crystal & symmetry & system & theory & remark & result \\
\hline
orthorhombic IrSi & Pnma, #62 & Si-site W ($\mathrm{W_{Si}}$) & optB86b-vdW on r2SCAN geometries & not checked against measurements & solution energy of W relative to bulk W and bulk Si 2.31 eV \\
TaSi2 & P6222 & Sc on Si's site & optB86b-vdW on r2SCAN geometries & not checked against measurements & solution energy of Sc relative to bulk Sc and bulk Si 1.16 eV \\
RuAl & Pm-3m & Rh on Ru's site, rich limits set by the pure elements or spontaneous vacancies, ignoring other compounds & r2SCAN meta-GGA & not checked against measurements & heat of solution of bulk rhodium at the Ru-rich limit -1.08 eV; heat of solution of bulk rhodium at the Al-rich limit -2.50 eV \\
W2N & I41/amd & Co on W's site & RPBE on r2SCAN geometries & not checked against measurements; the host's order may not be its lowest & solution energy of Co relative to bulk Co and bulk W -0.18 eV \\
surplus Mo atom in BPSG with three B and two P atoms per 14 Si atoms & - & charge +1, Fermi level at mid-gap, mean over cells' lowest sites & r2SCAN meta-GGA & not checked against measurements; the glass is a bond-switching model & heat of solution relative to bulk Mo 3.32 eV; insertion energy relative to an isolated Mo atom -2.29 eV \\
orthorhombic Ni$_2$Si & Pnma, #62 & Ni-site Zr ($\mathrm{Zr_{Ni}}$), the lowest of the inequivalent sites, rich limits set by the pure elements or spontaneous vacancies, ignoring other compounds & RPBE on r2SCAN geometries & not checked against measurements & heat of solution of bulk zirconium at the Ni-rich limit 0.72 eV; heat of solution of bulk zirconium at the Si-rich limit -0.05 eV \\
cubic TiC & Fm$\bar{3}$m, #225 & Ti-site Nb ($\mathrm{Nb_{Ti}}$), rich limits set by the pure elements or spontaneous vacancies, ignoring other compounds & r2SCAN meta-GGA & not checked against measurements & heat of solution of bulk niobium at the Ti-rich limit -1.01 eV; heat of solution of bulk niobium at the C-rich limit -1.81 eV \\
hexagonal Ti$_5$Si$_3$ & P6$_3$/mcm, #193 & Cl interstitial ($\mathrm{Cl_{i}}$), most stable site, Cl next to 6 Ti, Cl taken from HCl with release of H2 & RPBE on rescaled r2SCAN geometries & not checked against measurements & solution energy E$_{sol}$ excluding zero-point energy -0.14 eV; solution energy including r2SCAN zero-point energy -0.13 eV \\
Ti atom dissolved interstitially in amorphous AlN & - & charge +3, Fermi level at mid-gap, mean over cells' lowest sites & PBEsol on r2SCAN geometries & not checked against measurements; a learned potential made the glass; charge or spin leaves the guest in some cells & heat of solution relative to bulk Ti 0.81 eV; insertion energy relative to an isolated Ti atom -5.01 eV \\
TaC & Fm-3m & interstitial Ir & PBEsol on r2SCAN geometries & not checked against measurements; it pushes an atom of C off its site & dissolution energy of Ir, referenced to bulk Ir 9.22 eV \\
tetragonal Ta$_4$N$_5$ & I4/m, #87 & Ta-site Li ($\mathrm{Li_{Ta}}$), rich limits set by the pure elements or spontaneous vacancies, ignoring other compounds & PBEsol on r2SCAN geometries & not checked against measurements & heat of solution of bulk lithium at the Ta-rich limit 0.76 eV; heat of solution of bulk lithium at the N-rich limit -2.07 eV \\
NbSi2 & P6222 & Al on Nb's site, rich limits set by the pure elements or spontaneous vacancies, ignoring other compounds & r2SCAN meta-GGA & not checked against measurements & heat of solution of bulk aluminum at the Nb-rich limit 3.32 eV; heat of solution of bulk aluminum at the Si-rich limit 1.72 eV \\
lead interstitial in hydrogenated silicon nitride glass (SiN:H), 20 at.% hydrogen & - & charge 0, mean over cells' lowest sites & PBEsol on r2SCAN geometries & not checked against measurements; the glass is a bond-switching model; the guest binds to a flaw of the glass in some cells & heat of solution relative to bulk Pb 1.56 eV; insertion energy relative to an isolated Pb atom -1.79 eV \\
Ta atom dissolved interstitially in amorphous Ta$_{36}$Si$_{14}$N$_{50}$ & - & relaxed from the largest voids, mean over sites & RPBE on r2SCAN geometries & not checked against measurements; a learned potential made the glass; an estimate, as the glass settled further at some sites; the glass settled further at some sites & heat of solution relative to bulk Ta -0.03 eV \\
ZrC & Fm-3m & O trapped at a vacancy of C, O next to 6 Zr, including the vacancy's formation, O taken from O2 gas, removed C referred to the pure element & PBEsol on rescaled r2SCAN geometries & not checked against measurements & solution energy E$_{sol}$ excluding zero-point energy -4.56 eV; solution energy including r2SCAN zero-point energy -4.54 eV \\
V2N & P-31m & Rh on V's site, rich limits set by the pure elements or spontaneous vacancies, ignoring other compounds & r2SCAN meta-GGA & not checked against measurements & heat of solution of bulk rhodium at the V-rich limit 2.33 eV; heat of solution of bulk rhodium at the N-rich limit 0.68 eV \\